r²SCAN run on Zn3Cd5S8 (Pm) finished: directionally averaged hole effective mass (harmonic mean) = 0.450 m0, excess enthalpy over a mechanical mixture of R3m CdS and R3m ZnS = 17.73 meV atom⁻¹
r²SCAN run on Al3PtRu2, (101) surface slab, slab thickness ca. 11 Å, Miller indices {310} in the underlying cubic lattice, Ge substitution at the outermost Al positions finished: electron work function = 4.4 eV
HSE06+D3 run on ZrP2O6F2 (P-3m1, #164), free-standing 2D crystal, 1-layer slab finished: cleaving energy = 0.2 J m⁻²
r²SCAN run on Mo2WS5Te (P3m1, #156), tellurium-site arsenic (As(Te)), 1 out of 7 (remark: doubtful: the moment doesn't fit the electron count, so bands are partly filled on this k-mesh) finished: total magnetic moment per cell = 0.556 Bohr magnetons, maximum spin magnetic moment on a single atom = 0.037 Bohr magnetons
PET-OMat-S (machine-learned potential) run on PdPt9Ti2 (P4/mmm, #123), platinum-site copper (Cu(Pt)) (site 3 of 4), 1 out of 18 finished: substitution energy = 0.4 eV
GGA-PBEsol run on Zn3TiSc2 (P4/mmm, #123) finished: K0 = 95 GPa
GGA-PBEsol run on AlKFr2Cl6 (Fm-3m, #225) finished: static k value = 8
HSE06 run on Ca3Au4 (R-3), Ga substituting for Au (site 1 of 3), 1 in 16 finished: DOS within ~0.4 eV of EF = 0.375 states/eV per atom
M08-HX run on TiSnSe4 (P2/c), Te substituting for Se (next to 2 Sn and 1 Ti), 6.25% Te finished: calculated largest energy gap near the Fermi level = 2.714 eV, calculated HOMO-LUMO gap = 2.714 eV
GGA-PBEsol run on PdCaAs2 (P21/m, #11) finished: DOS within ~0.4 eV of EF = 0.343 states/eV per atom
r²SCAN run on Ni5Pt3GeSi3 (Pm, #6), neutral vacancy on the platinum sublattice (V(Pt)) (10-fold site), supercell size: 24 atoms finished: DOS within ~0.4 eV of EF = 0.254 states/eV per atom
HSE06 run on HfZr2Zn3 (P4/mmm), neutral O interstitial, 24-atom cell finished: DOS within ~0.4 eV of EF = 0.294 states/eV per atom